DFT results

At the PBEsol ΔSCF on r2SCAN+rVV10 geometries level, a C atom (bonded to H, 2 C and Hf; one of 5 alike) of intact adsorbed HfCp(NMe2)3 on bare m-HfO₂(001) surface (coverage 0.95 per nm²) (remark: not checked against measurements; the surface is metastable, as it has a lower form; partly dissociated, with a bond stretched by over 18%; a bond of the surface opens) shows a C 1s XPS chemical shift vs. C bonded to H, 2 C and Hf in the free HfCp(NMe2)3 molecule of -0.29 eV. At the PBEsol ΔSCF on HSE06 geometries level, a C atom (bonded to 1 O at 1.52 Å and 3 Si at 1.89 to 1.93 Å; 2.1 Å from the defect's centre; 0.3 Å into the 4H-SiC from the interface) at interstitial H (charge +1; 1.3 Å into the amorphous SiO2 from the interface) in a stack of SiO₂/4H-SiC(11̄00) stack (remark: atoms' shifts narrowly missed their lab check; one small model of the interface) shows a shift in the carbon 1s core-electron binding energy from its mean inside the pristine 4H-SiC of 2.63 eV, an initial-state C 1s CLS vs. the mean line of the defect-free 4H-SiC interior of 2.30 eV and a screening contribution to the C 1s binding-energy shift, referenced to the average peak position inside the 4H-SiC without the defect of 0.33 eV. According to HSE06 ΔSCF on r2SCAN+rVV10 geometries, a C atom (in C6H18N3Ti; bonded to 3 H and N; one of 6 alike) of the adsorbed product of the step O-H* + Ti(NMe2)4 → O-Ti(NMe2)3* + HNMe2 on (1̄11)-oriented monoclinic ZrO₂ after surface hydroxylation (4.5 × 10¹⁴ OH/cm² in bridging sites) (coverage 0.75 per nm²) (remark: not checked against measurements; the product may have lower forms) has a C 1s core-level shift referenced to C with 3 H neighbours and one N neighbour in Ti(NMe2)4 vapour, averaged over 8 such atoms of -0.84 eV. According to PBEsol ΔSCF on r2SCAN+rVV10 geometries, a C atom (in a molecule with no bond to the surface; bonded to 3 F and C) of intact adsorbed CF3COOH on Si(100)-(2×1), with one OH and one H on each dimer, and every OH on the same side of the row (coverage 0.85 per nm²) (remark: not checked against measurements; the surface is metastable, as it has a lower form; at best metastable, as a reacted form is lower; less sure, as electrons probably drifted into a level that the hole pulls down) has a ΔE_B(C 1s) relative to C coordinated by 3 F and one C in CF₃COOH gas of -1.67 eV.